{"compound": "Mg2Y3Sc", "space_group": "P4/mmm, #123", "system": "neutral Sc antisite on the Mg site, 54-site supercell", "method": "r²SCAN", "electronic DOS in a window of about ±0.4 eV centered on the Fermi energy [states/eV per atom]": 1.257}
{"compound": "Pt5PdZn4", "space_group": "P4/mmm", "system": "(101) surface, 11.1 Å film", "method": "HISS", "electronic DOS in a window of about ±0.2 eV centered on the Fermi energy [states/eV per atom]": 0.313}
{"compound": "Ba2AlBiO6", "space_group": "Fm-3m, #225", "method": "M06-SX", "computed band-gap energy [eV]": 2.08}
{"compound": "TiNbMo4Ru2", "space_group": "R-3m, #166", "method": "PBEsol", "electronic DOS in a window of about ±0.2 eV centered on the Fermi energy [states/eV per atom]": 1.086}
{"compound": "NaLaNiWO6", "space_group": "P2_1/m, #11", "system": "Ca incorporated on the Na sublattice, 1/4 substitution", "method": "r2SCAN+rVV10", "net spin magnetisation per cell [Bohr magnetons]": 7, "maximum spin magnetic moment on a single atom [Bohr magnetons]": 1.601}
{"compound": "TlFeS2", "space_group": "C2/m, #12", "system": "(100) face, t_film = 5.0 Å", "method": "mBEEF", "remark": "doubtful: it includes the strain energy of another functional's geometry", "γ_surf [J/m2]": -0.04}
{"compound": "In2SbBi", "space_group": "I-42d", "system": "(110) surface, 4.7 Å film", "method": "LDA", "γ_surf [J/m2]": 0.43}
{"compound": "ZrNiSi", "space_group": "Imm2, #44", "system": "(100) face, t_film = 9.8 Å", "method": "PBEsol", "work function Φ [eV]": 4.30}
{"compound": "CaMgScIn", "space_group": "F-43m, #216", "system": "Hf incorporated on the Sc sublattice, 1/8 substitution", "method": "r2SCAN+rVV10", "energy of substitution [eV]": 1.23}
{"compound": "tetragonal SrHfO3", "space_group": "I4/mcm, #140", "system": "Mg incorporated on the Sr sublattice, 1/6 substitution", "method": "HSE06", "remark": "doubtful: the cell's symmetry or starting geometry may have kept it from a lower structure", "energy of substitution [eV]": 2.90}
{"compound": "CaSe", "space_group": "P6_3/mmc, #194", "method": "r²SCAN", "atomic volume [Å^3/atom]": 32.0}
{"compound": "BaGd2O4", "space_group": "Fd-3m", "method": "HSE06", "computed largest gap near EF [eV]": 4.480, "computed energy gap between occupied and unoccupied states [eV]": 4.480, "maximum spin magnetic moment on a single atom [Bohr magnetons]": 6.840}
{"compound": "MgVO3", "space_group": "Cmcm, #63", "system": "(010) face, t_film = 20.3 Å", "method": "HSE12s", "net spin moment [μB per atom]": 0.20}
{"compound": "B2 PdAl", "method": "r²SCAN", "atomic volume [Å^3/atom]": 14.2}
{"compound": "Ir3CuZn4", "space_group": "I4/mmm, #139", "system": "(100) face, t_film = 4.2 Å", "method": "PBEsol", "work function Φ [eV]": 4.69}
{"compound": "TaNb5W", "space_group": "Cm", "method": "PBEsol", "electronic DOS in a window of about ±0.4 eV centered on the Fermi energy [states/eV per atom]": 1.201, "mixing energy relative to Ta6W and Nb6W in the C2/m structure [meV atom⁻¹]": 2.483}
{"compound": "Ir3PtGa4", "space_group": "P4/mmm, #123", "method": "PBEsol", "E_f [eV/atom]": -0.43}
{"compound": "CrRu3", "space_group": "Imm2, #44", "system": "neutral Cr-site vacancy, 36-site supercell", "method": "PBEsol", "electronic DOS in a window of about ±0.4 eV centered on the Fermi energy [states/eV per atom]": 0.963}
{"compound": "P2WO8", "system": "Si substituting for P in a sheet, 1 in 6", "method": "PBEsol", "remark": "doubtful: the cell isn't fully relaxed", "work function Φ [eV]": 9.52}
{"compound": "Ta2WGe6", "space_group": "C222, #21", "system": "(001) face, t_film = 20.1 Å", "method": "PBEsol", "electronic DOS in a window of about ±0.2 eV centered on the Fermi energy [states/eV per atom]": 0.500}
{"compound": "Ni3Te2Se4", "space_group": "C2/m, #12", "system": "(110) face, t_film = 3.6 Å", "method": "PBEsol", "γ_surf [J/m2]": 0.66}
{"compound": "PtSnNb2S8", "system": "nanosheet", "method": "PBEsol", "work function Φ [eV]": 5.81}
{"compound": "Mn6GeGa", "space_group": "Amm2, #38", "method": "PBEsol", "unit cell dimension a [Å]": 4.094, "lattice parameter b [Å]": 5.295, "unit cell dimension c [Å]": 8.559, "ρ_calc [g/cm3]": 8.447, "⟨dNN⟩ [Å]": 2.417, "mean nearest-neighbour (NN) distance of manganese for a coordination number of 12 [Å]": 2.543}
{"compound": "Sn2Ge3S2Se3", "space_group": "Cm", "system": "(010) surface, 5.9 Å film", "method": "HSE06", "remark": "doubtful: it includes the strain energy of another functional's geometry", "γ_surf [J/m2]": 0.24}